Relaxed structures from a DFT study of these cases:
- the reaction Zr(OiPr)3* + F* + iPrOH(g) → Zr(OiPr)4* + HF(g) at a top Zr atom (originally bonded to 6 F; already out on the surface, 6.4 Å from its lattice site) on fluorinated monoclinic ZrO2(-111), with 18.0 F per nm²
- the reaction Zr(OiPr)4* → Zr vacancy + Zr(OiPr)4(g) at a top Zr atom (originally bonded to 6 F; already out on the surface, 6.4 Å from its lattice site) on fluorinated monoclinic ZrO2(-111), with 18.0 F per nm²
- the reaction Zr* + 4 F* → Zr vacancy + ZrF4(g) at a top Zr atom (originally bonded to 6 F; already out on the surface, 6.4 Å from its lattice site) on fluorinated monoclinic ZrO2(-111), with 18.0 F per nm²
- the reaction Zr* + 4 F* + 4 iPrOH(g) → Zr vacancy + Zr(OiPr)4(g) + 4 HF(g) at a top Zr atom (originally bonded to 6 F; already out on the surface, 6.4 Å from its lattice site) on fluorinated monoclinic ZrO2(-111), with 18.0 F per nm²
- a top Zr atom (originally bonded to 6 F; already out on the surface, 6.4 Å from its lattice site) carrying 3 OiPr (the surface has 3 F fewer) on fluorinated monoclinic ZrO2(-111), with 18.0 F per nm²
- a top Zr atom (originally bonded to 6 F; already out on the surface, 6.4 Å from its lattice site) carrying 4 OiPr (the surface has 4 F fewer) on fluorinated monoclinic ZrO2(-111), with 18.0 F per nm²

They can include metastable forms and reference structures, such as a clean host or a free molecule. Learned potentials proposed many of the starting structures, and made any amorphous part.

A slab (C12F44H28O52Zr36), relaxed in r2SCAN+rVV10 with the first 48 atoms held:
172
Lattice="11.9703 0 0 -4.9808 11.1149 0 0 0 30" pbc="T T F"
F 9.416 1.998 6.005
F 3.769 5.708 6.004
F -1.879 9.416 6
F 6.556 1.361 6.582
F 0.907 5.067 6.582
F 7.224 8.771 6.582
F 2.499 2.951 6.812
F 8.819 6.657 6.812
F 3.168 10.36 6.813
F -0.054 2.424 6.918
F 6.268 6.127 6.92
F 0.618 9.832 6.919
F 1.662 0.015 7.116
F 7.983 3.722 7.116
F 2.332 7.427 7.116
F 10.669 0.321 7.457
F 5.018 4.027 7.457
F -0.633 7.733 7.457
Zr 9.733 2.516 7.792
Zr 4.082 6.221 7.793
Zr -1.568 9.925 7.79
O 4.276 0.652 7.855
O -1.375 4.358 7.854
O 4.945 8.062 7.856
Zr 6.382 0.217 8.083
Zr 0.73 3.923 8.081
Zr 7.05 7.628 8.082
Zr 3.832 2.529 8.253
Zr -1.818 6.235 8.253
Zr 4.502 9.94 8.254
F 8.421 0.907 8.529
F 2.77 4.612 8.528
F -2.88 8.319 8.529
Zr 0.496 0.382 8.725
Zr 6.815 4.087 8.724
Zr 1.165 7.793 8.724
F 1.828 2.098 8.913
F 8.149 5.802 8.914
F 2.499 9.507 8.915
O 5.924 2.207 8.965
O 0.273 5.912 8.964
O 6.593 9.617 8.966
O -0.662 2.122 9.224
O 5.658 5.827 9.225
O 0.008 9.533 9.225
O 8.57 3.279 9.473
O 2.92 6.984 9.473
O -2.73 10.69 9.473
O 3.853 2.973 10.203
O -1.811 6.657 10.209
O 4.536 10.388 10.191
O 6.675 0.241 10.532
O 1.007 3.949 10.538
O 7.343 7.631 10.578
O 0.227 0.306 10.828
O 6.549 4.007 10.825
O 0.895 7.71 10.835
Zr 5.559 2.021 11.146
O 4.242 0.463 11.236
Zr -0.13 5.746 11.156
Zr 6.234 9.438 11.158
Zr -0.259 2.363 11.289
O -1.406 4.147 11.325
O 4.907 7.868 11.257
Zr 0.384 9.791 11.343
Zr 6.037 6.071 11.36
Zr 8.608 3.543 11.497
Zr 2.972 7.271 11.501
O 9.759 1.752 11.62
O 4.07 5.441 11.626
O -1.562 9.153 11.604
Zr -2.688 10.991 11.554
Zr 8.469 0.163 11.751
Zr 2.8 3.82 11.788
Zr -2.838 7.577 11.811
O 1.737 1.922 12.086
O 8.096 5.563 12.109
O 2.445 9.307 12.053
O 7.348 2.001 12.348
O 1.669 5.694 12.357
O -3.963 9.413 12.366
O 4.498 2.854 12.698
O -1.159 6.567 12.722
O 5.177 10.283 12.683
F -0.208 2.745 13.383
O 6.044 6.472 13.416
O 0.481 10.255 13.395
O 2.701 0.087 13.65
F 8.901 3.699 13.7
O 3.257 7.45 13.679
O 8.14 0.031 13.842
O 2.448 3.759 13.94
O -3.242 7.461 13.915
F 0.762 7.636 14.092
Zr 2.142 9.314 14.147
Zr 7.703 5.531 14.185
O 0.167 0.159 14.315
Zr 1.431 1.759 14.317
O 6.536 3.864 14.317
Zr 2.103 5.779 14.44
F 6.244 8.839 14.611
Zr -3.556 9.511 14.616
Zr 7.627 2.019 14.667
Zr 4.605 3.386 14.709
Zr 5.217 10.851 14.727
Zr -1.244 7.06 14.797
O 5.722 1.436 14.909
F 9.77 1.707 14.906
F 0.175 5.331 14.871
O -1.5 9.051 14.89
O 4.069 5.341 15.078
Zr -0.687 10.946 15.142
Zr 4.897 7.185 15.172
F 3.295 1.856 15.359
F 9.417 5.551 15.393
F 3.918 9.205 15.353
F 6.709 6.256 15.826
F 0.992 9.695 15.784
F 0.774 2.51 15.953
F 2.384 7.039 15.989
F -2.775 10.955 15.985
F 7.763 0.493 16.172
F -3.845 8.606 16.291
H 9.718 3.611 16.506
O 7.785 2.898 16.585
F -0.625 7.083 16.615
F 5.721 10.645 16.569
F 5.038 3.214 16.674
F 4.884 7.473 17.047
O 4.649 0.361 17.17
C 8.993 3.376 17.286
H 8.125 5.364 17.479
H 9.775 1.374 17.651
Zr 6.388 1.527 17.683
H -2.328 9.55 17.792
H 3.648 10.061 17.871
H 2.022 0.92 17.994
H 1.532 8.777 18.009
C 8.642 4.618 18.077
C 9.572 2.302 18.183
H -0.673 9.044 18.189
C 3.955 0.046 18.436
H 9.558 5.069 18.465
C -1.484 9.72 18.458
H 3.232 2.075 18.583
H 10.516 2.664 18.595
O 7.211 0.148 18.727
C 2.853 1.057 18.683
H 4.212 4.639 18.706
C 3.054 10.101 18.791
H 8.002 4.35 18.919
H 2.815 7.97 18.906
C 2.185 8.861 18.877
H 8.905 2.092 19.025
H 5.804 5.298 19.078
H 4.727 0.164 19.209
O 5.88 2.607 19.164
C 4.936 4.795 19.507
H -1.806 9.47 19.471
H 2.478 0.931 19.702
H 1.57 8.89 19.781
H 4.623 11.105 19.892
H 4.646 9.343 20.015
C 3.995 10.218 19.976
C 5.334 3.472 20.141
H 4.49 5.453 20.256
H 4.432 2.974 20.525
H 3.426 10.276 20.907
H 7.215 4.161 20.953
C 6.319 3.633 21.286
H 6.615 2.657 21.672
H 5.867 4.208 22.095

A slab (C12F44H28O52Zr36), relaxed in r2SCAN+rVV10 with the first 48 atoms held:
172
Lattice="11.9703 0 0 -4.9808 11.1149 0 0 0 30" pbc="T T F"
F 9.416 1.998 6.005
F 3.769 5.708 6.004
F -1.879 9.416 6
F 6.556 1.361 6.582
F 0.907 5.067 6.582
F 7.224 8.771 6.582
F 2.499 2.951 6.812
F 8.819 6.657 6.812
F 3.168 10.36 6.813
F -0.054 2.424 6.918
F 6.268 6.127 6.92
F 0.618 9.832 6.919
F 1.662 0.015 7.116
F 7.983 3.722 7.116
F 2.332 7.427 7.116
F 10.669 0.321 7.457
F 5.018 4.027 7.457
F -0.633 7.733 7.457
Zr 9.733 2.516 7.792
Zr 4.082 6.221 7.793
Zr -1.568 9.925 7.79
O 4.276 0.652 7.855
O -1.375 4.358 7.854
O 4.945 8.062 7.856
Zr 6.382 0.217 8.083
Zr 0.73 3.923 8.081
Zr 7.05 7.628 8.082
Zr 3.832 2.529 8.253
Zr -1.818 6.235 8.253
Zr 4.502 9.94 8.254
F 8.421 0.907 8.529
F 2.77 4.612 8.528
F -2.88 8.319 8.529
Zr 0.496 0.382 8.725
Zr 6.815 4.087 8.724
Zr 1.165 7.793 8.724
F 1.828 2.098 8.913
F 8.149 5.802 8.914
F 2.499 9.507 8.915
O 5.924 2.207 8.965
O 0.273 5.912 8.964
O 6.593 9.617 8.966
O -0.662 2.122 9.224
O 5.658 5.827 9.225
O 0.008 9.533 9.225
O 8.57 3.279 9.473
O 2.92 6.984 9.473
O -2.73 10.69 9.473
O 3.829 2.955 10.215
O -1.788 6.67 10.205
O 4.534 10.416 10.184
O 6.656 0.228 10.517
O 7.334 7.655 10.529
O 1.022 3.942 10.558
O 0.227 0.316 10.828
O 6.546 4.011 10.835
O 0.9 7.7 10.846
Zr 5.533 2.039 11.142
Zr 6.224 9.437 11.13
Zr -0.104 5.724 11.152
O 4.905 7.871 11.232
O 4.245 0.464 11.295
Zr -0.251 2.353 11.33
O -1.383 4.139 11.302
Zr 6.032 6.07 11.324
Zr 0.39 9.781 11.336
Zr 8.628 3.569 11.539
Zr 2.973 7.249 11.501
O 4.053 5.439 11.589
O -1.56 9.157 11.616
Zr -2.699 11.012 11.558
Zr 8.443 0.149 11.744
O 9.774 1.734 11.696
Zr 2.803 3.81 11.848
Zr -2.857 7.588 11.757
O 8.106 5.629 12.018
O 1.744 1.918 12.147
O 2.465 9.315 12.064
O 7.315 1.965 12.308
O -3.975 9.418 12.334
O 1.651 5.669 12.412
O 4.534 2.929 12.726
O -1.191 6.539 12.725
O 5.114 10.242 12.655
O 6.061 6.418 13.366
O 0.498 10.155 13.402
F -0.144 2.815 13.461
O 8.803 3.738 13.63
O 3.301 7.424 13.622
O 2.687 0.039 13.663
O 8.13 0.081 13.943
O -3.233 7.487 13.891
O 2.441 3.765 14.022
F 0.707 7.605 14.05
Zr 7.765 5.483 14.113
O 0.139 0.235 14.152
Zr 2.188 9.222 14.174
Zr 1.416 1.78 14.485
Zr 7.765 2.175 14.468
Zr 2.126 5.825 14.521
F 6.325 8.87 14.487
F 5.701 1.43 14.617
O 6.534 3.88 14.565
Zr -3.576 9.562 14.566
Zr 5.232 10.906 14.62
Zr -1.305 7.067 14.708
Zr 4.567 3.497 14.801
F 9.829 1.756 14.938
F 0.035 5.262 14.868
O 4.094 5.449 15.027
O -1.507 9.047 14.964
Zr -0.647 10.897 15.027
Zr 5.018 7.239 15.085
F 4.031 9.218 15.242
F 3.408 1.792 15.289
F 9.392 5.584 15.434
F 6.804 6.346 15.76
F 2.308 7.524 15.793
F 1.239 10.012 15.768
F 1.893 0.051 15.903
F 7.643 1.795 16.344
O 0.75 2.595 16.292
F -3.841 8.72 16.285
F 1.944 5.044 16.436
F 5.693 10.552 16.447
F 4.926 3.283 16.678
O -0.62 6.78 16.712
F -0.66 10.997 16.94
F 4.857 7.407 16.969
H 7.672 4.22 17.235
Zr -0.059 4.729 17.156
H -1.515 8.585 17.163
H 2.926 1.289 17.626
O -1.724 3.939 17.629
H 0.566 0.092 17.727
C 0.977 2.218 17.699
C -1.022 7.792 17.723
H 0.929 8.708 17.66
H 2.973 3.054 17.774
H 11.105 1.117 17.91
H 9.115 2.297 18.016
C 2.439 2.153 18.064
H -2.901 6.824 18.121
C 0.188 1.015 18.155
H 0.56 3.038 18.319
C 7.927 4.053 18.281
C 9.241 3.307 18.418
C 0.203 8.366 18.393
H 7.118 3.463 18.714
C -2.04 7.203 18.672
H 7.971 5.019 18.786
H 2.848 6.598 18.797
O 0.616 5.188 18.87
H 0.675 7.637 19.044
H -0.1 9.23 18.988
H 2.517 2.048 19.148
H 3.306 4.916 19.07
H 0.284 0.954 19.242
H -1.609 6.402 19.276
H -2.392 7.99 19.34
C 2.846 5.792 19.531
H 10.641 2.683 19.947
C 9.702 3.231 19.862
C 1.436 5.475 19.994
H 9.845 4.235 20.269
H 3.461 6.097 20.38
H 8.951 2.718 20.466
H 1.004 6.363 20.476
H 1.802 3.422 20.556
C 1.371 4.328 20.985
H 0.34 4.124 21.276
H 1.94 4.58 21.882
